First-principles data

crystal  space group  case  theory  remark  substitution energy [eV]
Ca2 Sr1 Zn9  C2/m  mercury replacing zinc (site 3 of 3), site fraction 1/27  DFT (r2SCAN)  -  -0.1
Co1 Cu1 Ni1 Ti1  Pmmm  gold replacing nickel, site fraction 1/8  DFT (PBEsol)  -  0.9
Hf4GeC2Bi  P-6m2  Si substituting for Ge, 1 in 4  DFT (PBEsol)  -  0.2
enargite-type Cu3SbS4  -  bismuth replacing copper (site 1 of 2), site fraction 1/12  DFT (r2SCAN)  -  1.1
Mg4 S5 Te3 Zn4  P3m1  bismuth replacing tellurium (site 3 of 3), site fraction 1/9  DFT (r2SCAN)  -  2.4
Ag1 Al6 Cu1  Fm-3m  platinum replacing copper, site fraction 1/4  DFT (r2SCAN)  -  -1.8
tungsten trioxide  Pm-3m  rhenium replacing tungsten, site fraction 1/8  DFT-LDA  doubtful: it includes the strain energy of another functional's geometry  1.5
Cr3Si-type triniobium aluminide  -  ruthenium replacing niobium, site fraction 1/24  PET-MAD-S 1.6 (machine-learned potential)  -  -0.6
stannite Cu2HgSiTe4  I-42m  tungsten replacing mercury, site fraction 1/4  DFT-LDA  doubtful: it includes the strain energy of another functional's geometry  3.5
Ba4SeTe3  Pmmm  As substituting for Te (site 2 of 2), 1 in 12  hybrid DFT (HSE06)  -  2.5
Sn3O4  P21/c  Br substituting for O (site 1 of 2), 1 in 16  SevenNet-0+D3(BJ) (machine-learned potential)  -  2.4
ordered Hg0.25Zn0.75Te  R3m  bromine replacing tellurium (site 4 of 4), site fraction 1/16  DFT-LDA  doubtful: it includes the strain energy of another functional's geometry  0.4
Al3 Ga4 N7  Cm  zinc replacing gallium (site 4 of 4), site fraction 1/8  r2SCAN+D3(BJ)-ATM  -  2.8
Al5 W1  P6322  molybdenum replacing aluminum (site 3 of 3), site fraction 1/30  DFT (PBEsol)  -  0.7
SrCuBi  P4/nmm  Y substituting for Sr, 1 in 8  DFT (PBEsol)  -  0.3
ordered AlP0.25As0.75  P-4m2  beryllium replacing aluminum (next to 4 As), site fraction 1/16  mBEEF  doubtful: it includes the strain energy of another functional's geometry  1.7